Calculated properties

We ran HSE06 hybrid DFT on sodium manganese oxide (Na<sub>2</sub>MnO<sub>3</sub>) (space group No. 12) and found that its calculated least direct gap is 3.95 eV.

When CuGa<sub>3</sub>As<sub>2</sub>Se<sub>2</sub> (space group No. 115) (pair: Cu Ga) is calculated with PET-MAD scaled to r²SCAN+rVV10, in a cluster expansion on structures that the potential relaxed and DFT didn't (remark: or higher), the temperature of full disorder by a learned potential's cluster expansion, scaled to DFT is 4000 K.